When CuC4N6 (P42/mnm) is calculated with HSEsol, the reflectance (589 nm) is 7.238 %, the index of refraction at 589 nm is 1.736, the 589 nm extinction coefficient is 0.000, the index of refraction at 193 nm is 2.116 and the 193 nm extinction coefficient is 0.015.

When ordered Ta1.5Nb1.5Pt (R32) is calculated with MS2, the reflectance (589 nm) is 63.29 %, the index of refraction at 589 nm is 4.154, the 589 nm extinction coefficient is 4.325, the index of refraction at 193 nm is 2.037 and the 193 nm extinction coefficient is 2.722.

We ran mBEEF on FeAl2Cd4 (C2/m) and found that its reflectance (589 nm) is 68.62 %, its index of refraction at 589 nm is 3.281, its 589 nm extinction coefficient is 4.848, its index of refraction at 193 nm is 0.396 and its 193 nm extinction coefficient is 1.899.

We ran DFT-r2SCAN on the point defect V_Ti^× in ordered Hf0.5Ti0.5N (I41/amd) (32-site supercell) and found that its reflectance (589 nm) is 62.86 %, its index of refraction at 589 nm is 0.594, its 589 nm extinction coefficient is 1.964, its index of refraction at 193 nm is 2.337 and its 193 nm extinction coefficient is 1.513.

When Hf2Co7NiGa6 (Fmm2) is calculated with DFT-PBEsol, the reflectance (589 nm) is 51.16 %, the index of refraction at 589 nm is 3.418, the 589 nm extinction coefficient is 2.912, the index of refraction at 193 nm is 1.942 and the 193 nm extinction coefficient is 2.360.

When GaIn3N3As (Pm) is calculated with rev-vdW-DF2, the reflectance (589 nm) is 27.45 %, the index of refraction at 589 nm is 3.091, the 589 nm extinction coefficient is 0.552, the index of refraction at 193 nm is 1.878 and the 193 nm extinction coefficient is 1.802.

We ran DFT-r2SCAN on Ca2MgTl4Al2 (C2/m) and found that its reflectance (589 nm) is 66.64 %, its index of refraction at 589 nm is 2.803, its 589 nm extinction coefficient is 4.376, its index of refraction at 193 nm is 0.456 and its 193 nm extinction coefficient is 1.867.

We ran DFT-PBEsol on La2Co7PtSi2 (C2/m) and found that its reflectance (589 nm) is 63.01 %, its index of refraction at 589 nm is 2.913, its 589 nm extinction coefficient is 4.024, its index of refraction at 193 nm is 1.587 and its 193 nm extinction coefficient is 1.829.

We ran evGW0@r²SCAN on LaBiO2I2 (P4mm) and found that its reflectance (589 nm) is 16.91 %, its index of refraction at 589 nm is 2.397, its 589 nm extinction coefficient is 0.000, its index of refraction at 193 nm is 2.763 and its 193 nm extinction coefficient is 1.839.

When BaAgNiF6 (C2) is calculated with DFT-PBEsol, the reflectance (589 nm) is 4.743 %, the index of refraction at 589 nm is 1.552, the 589 nm extinction coefficient is 0.066, the index of refraction at 193 nm is 1.455 and the 193 nm extinction coefficient is 0.274.

We ran DFT-r2SCAN on FeNiRh4S8 (F-43m) and found that its reflectance (589 nm) is 44.42 %, its index of refraction at 589 nm is 3.369, its 589 nm extinction coefficient is 2.271, its index of refraction at 193 nm is 1.641 and its 193 nm extinction coefficient is 1.667.

When Zn2CdS2Se (Cmc21) is calculated with SCAN0, the reflectance (589 nm) is 15.34 %, the index of refraction at 589 nm is 2.287, the 589 nm extinction coefficient is 0.000, the index of refraction at 193 nm is 3.086 and the 193 nm extinction coefficient is 1.148.

We ran revTPSS on Li4Ag3 (I4/mmm) and found that its reflectance (589 nm) is 87.08 %, its index of refraction at 589 nm is 0.582, its 589 nm extinction coefficient is 3.938, its index of refraction at 193 nm is 0.754 and its 193 nm extinction coefficient is 1.214.

When SrRu2O6 (P-31m) is calculated with DFT-r2SCAN (remark: doubtful: two programs disagree under PBEsol), the reflectance (589 nm) is 3.463 % and the index of refraction at 589 nm is 1.447.

When Ag4TeSe3S2 (Cm) is calculated with DFT-PBEsol, the reflectance (589 nm) is 58.21 %, the index of refraction at 589 nm is 2.646, the 589 nm extinction coefficient is 3.469, the index of refraction at 193 nm is 1.185 and the 193 nm extinction coefficient is 1.653.

When triclinic CaGe2O5 is calculated with G0W0+BSE, the reflectance (589 nm) is 9.201 % and the index of refraction at 589 nm is 1.871.

When In2MnMoO6 (R3) is calculated with DFT-r2SCAN, the reflectance (589 nm) is 11.29 %, the index of refraction at 589 nm is 1.999, the 589 nm extinction coefficient is 0.140, the index of refraction at 193 nm is 2.153 and the 193 nm extinction coefficient is 1.039.

When Ba2Mg6Si2Ge (Amm2) is calculated with DFT-PBEsol, the reflectance (589 nm) is 55.95 %, the index of refraction at 589 nm is 3.689, the 589 nm extinction coefficient is 3.393, the index of refraction at 193 nm is 0.578 and the 193 nm extinction coefficient is 1.623.

When MgIn2CuAl3Ge2 (Amm2) is calculated with DFT-PBEsol, the reflectance (589 nm) is 78.08 %, the index of refraction at 589 nm is 2.852, the 589 nm extinction coefficient is 6.100, the index of refraction at 193 nm is 0.327 and the 193 nm extinction coefficient is 2.165.

When Ba2LiAg3In4 (P-4m2) is calculated with DFT-PBEsol, the reflectance (589 nm) is 66.46 %, the index of refraction at 589 nm is 1.562, the 589 nm extinction coefficient is 3.473, the index of refraction at 193 nm is 0.766 and the 193 nm extinction coefficient is 1.618.

We ran rev-vdW-DF2 on the point defect As_O in O1-nickel dioxide (1 of 18 replaced) and found that its reflectance (589 nm) is 48.07 %, its index of refraction at 589 nm is 3.511, its 589 nm extinction coefficient is 2.587, its index of refraction at 193 nm is 1.002 and its 193 nm extinction coefficient is 1.492.

We ran OFR2 on ZrVB4 (P6/mmm) and found that its reflectance (589 nm) is 51.18 %, its index of refraction at 589 nm is 2.751, its 589 nm extinction coefficient is 2.910, its index of refraction at 193 nm is 2.326 and its 193 nm extinction coefficient is 1.786.

We ran HSE06+BSE on SrMg2Al2N4 (Cm) and found that its reflectance (589 nm) is 16.28 % and its index of refraction at 589 nm is 2.353.

When the point defect Ge_P in copper thiophosphate (I-42m) (1 of 4 replaced) is calculated with DFT-r2SCAN, the reflectance (589 nm) is 28.16 %, the index of refraction at 589 nm is 3.082, the 589 nm extinction coefficient is 0.705, the index of refraction at 193 nm is 2.285 and the 193 nm extinction coefficient is 1.521.